Formula, Space group, System, Method, Remark, Lowest optical phonon at the zone centre (negative if imaginary) [cm⁻¹]
NbZnCd₂In₃ intermetallic, "C2/m, #12", -, MACE-MPA-0 (machine-learned potential), -, 26.52
InScB₂N₄, "P3m1, #156", -, DFT (LDA), -, -57.19
NbPd₉Au₂ intermetallic, "I4/mmm, #139", -, MACE-MPA-0 (machine-learned potential), -, 62.08
Pt3Au8, C2/m, -, SevenNet-0 (machine-learned potential), -, 27.39
C₈H₈N₂O₂, "C2/c, #15", -, r2SCAN+D3(BJ), -, 66.63
Cu₂SbSn, "Cmmm, #65", -, PET-OMat-S (machine-learned potential), doubtful: it relaxed to a cell whose proportions differ from the given one's by over 8%, -58.68
ScVTa2O8, P2, -, SevenNet-l3i5 (machine-learned potential), -, 99.61
Sn₅ZnSe₅Te, "Pmm2, #25", -, SevenNet-l3i5 (machine-learned potential), -, -82.82
Ca₂PtAu intermetallic, "Amm2, #38", uniaxial [100] strain of +2.4%, CHGNet 0.3.0 (machine-learned potential), -, 45.44
YSc₄N₅ (yttrium scandium nitride), "R3̄m, #166", -, DFT-PBEsol, -, 115.9
ZrTa₃Zn₂ intermetallic, "Fmm2, #42", -, PET-OMAD-S (machine-learned potential), -, 72.25
PbCu₂O₂ (lead copper oxide), "I4₁/amd, #141", -, PBEsol+U, -, -167.8